DFT results

According to r2SCAN meta-GGA, CoNi5Cu2 intermetallic [I4/mmm, #139] has a quadrupole coupling size (Cu) of 0.499 MHz and a highest NQR line (Cu) of 0.249 MHz.

According to r2SCAN meta-GGA, samarium magnesium iridium oxide (Sm2MgIrO6) [P21/c, #14] has a mean spins with what they induce (Ir) of 1 μB.